At the GGA-PBEsol level, AlIn$_3$P$_3$Sb (space group Pm) (ε_[100] = -1.2%, uniaxial) shows a computed energy gap of 0.2 eV.
At the PBEsol+U level, Hg$_7$MgSSe$_7$ (space group P3m1) shows a computed energy gap of 0.0 eV.